First-principles data

silicon-I, carbon–vacancy pair (C(Si)–V(Si)), charge +1, spin 1/2, about C3v symmetry, nucleus: Si with 3 Si at 2.34 to 2.37 Å, 4.34 Å from the atom with the most spin, mean of 3 alike | HSE06 hybrid DFT (remark: sensitive to the k-mesh; rough, as it's sensitive to the k-mesh; the isotropic part lacks core polarization) | ²⁹Si HFC Axx (principal value of smallest magnitude): -2.64 MHz | ²⁹Si principal hyperfine coupling constant (intermediate in magnitude): -3.03 MHz | ²⁹Si principal hyperfine coupling constant of largest magnitude: -6.56 MHz